{"compound": "Bi5SbSe2Te7", "space_group": "Cm", "system": "sheet, 2 layers", "method": "LDA", "EA [eV]": 4.7}
{"compound": "TaMn4Rh", "space_group": "F-43m", "system": "Ti substituting for Mn, 1 in 16", "method": "r2SCAN", "remark": "doubtful: the average over energy may be far from the value at the Fermi level itself, and can even change the other way", "D(E) averaged from about 0.4 eV below to about 0.4 eV above E_F [states/eV per atom]": 1.126}
{"compound": "Mg4IrCu", "space_group": "P4/mmm", "system": "neutral C interstitial, 24-atom cell", "method": "optPBE-vdW", "D(E) averaged from about 0.4 eV below to about 0.4 eV above E_F [states/eV per atom]": 0.328}
{"compound": "InCu3O2", "space_group": "Ibam", "method": "LDA", "D(E) averaged from about 0.4 eV below to about 0.4 eV above E_F [states/eV per atom]": 0.139}
{"compound": "MnCr2WO8(100) surface", "space_group": "Cmmm, no. 65", "system": "9.5 Å thick film", "method": "PBEsol", "remark": "not the ground state", "magnetization M [μB per atom]": 0.7}
{"compound": "MgGa5O8", "space_group": "F-43m, no. 216", "method": "r2SCAN", "refractive index at a wavelength of 589 nm": 1.053, "optical constant k at λ = 589 nm": 0.620, "refractive index at a wavelength of 193 nm": 2.219, "optical constant k at λ = 193 nm": 0.156}
{"compound": "Sc3As2Te", "space_group": "P6_3/mmc, no. 194", "system": "P_Te, 1-in-8 replacement", "method": "r2SCAN", "substitutional energy [eV]": 0.0}
{"compound": "PbSnTe2(11-20) surface", "space_group": "R-3m, no. 166", "system": "9.0 Å thick film", "method": "PBEsol", "calculated energy gap [eV]": 0.5}
{"compound": "BaIrGa2", "space_group": "P6_3/mmc, no. 194", "system": "Zn_Ga, 1-in-16 replacement", "method": "r2SCAN", "D(E) averaged from about 0.4 eV below to about 0.4 eV above E_F [states/eV per atom]": 0.641}
{"compound": "RbLi2YCl6", "space_group": "R-3", "system": "neutral Cl vacancy, 40-atom cell, from the pure elements", "method": "PBEsol", "formation energy [eV]": 4.5}
{"compound": "LaNi2In", "space_group": "P63/mmc", "system": "(11-20) surface, 11.0 Å film", "method": "PBEsol", "workfunction [eV]": 3.6}
{"compound": "BeZn3Se4(100) surface", "space_group": "I-42m, no. 121", "system": "13.8 Å thick film", "method": "HSE06", "average distance from each atom to its closest neighbor [angstrom]": 2.291, "distance between the top and bottom atomic planes of the slab [angstrom]": 14.36, "minimum distance between any two atoms [angstrom]": 2.144}
{"compound": "Ti5VPb2O", "space_group": "Cm", "method": "LDA", "remark": "doubtful: it includes the strain energy of another functional's geometry", "ΔH_f [eV atom⁻¹]": -0.8}
{"compound": "Hf3Co2NiSi3(11-20) surface", "space_group": "P3m1, no. 156", "system": "5.9 Å thick film", "method": "r2SCAN", "D(E) averaged from about 0.2 eV below to about 0.2 eV above E_F [states/eV per atom]": 0.830}
{"compound": "M-type GdTaO4", "system": "Ir_Ta, 1-in-4 replacement", "method": "HSE06", "remark": "doubtful: it includes the strain energy of another functional's geometry", "substitutional energy [eV]": 9.6}
{"compound": "HgBiAs", "space_group": "R3m, no. 160", "method": "PET-OMAD-S (machine-learned potential)", "ΔH_f [eV atom⁻¹]": 0.1}